HISS predicts that the H interstitial at Si3N4/polar GaN interfaces (2.7 Å into amorphous Si3N4 from interface 1, Ga face (0001) of GaN against Si3N4, bonded to 1 N at charge +2 and to 1 Si at charge -1) (remark: one site in one model; a metastable level in HSE06; the defect moves or rebonds away from this site; the H stays a proton, with its electrons on the stack's own atoms; the same calculation in HSE06 missed its lab check) has an E_t − E_v (+1/0), GaN of 3.51 eV.
TASK predicts that V_N near the SiO2/GaN(1-100) interface (4.4 Å deep in GaN, measured from interface 1, 4-fold coordinated by Ga) (remark: one site in one model; a metastable level in HSE06; the same calculation in HSE06 missed its lab check) has an E_t − E_v (+3/+2), GaN of 0.00 eV.